Interstitial C in BN (space group F-43m) (charge -1, 1 unpaired electron) was studied in PBEsol (remark: from a small supercell, whose images affect the defect strongly), where its d(C–N) to the closest N atom equals 1.31 Å, its radial force constant of the shortest C–N pair equals 57.3 eV/Å², its C–B distance to the 2 nearest B neighbors equals 1.46 Å and its spring constant along the C–B axis for each of the 2 nearest B atoms equals 31.7 eV/Å².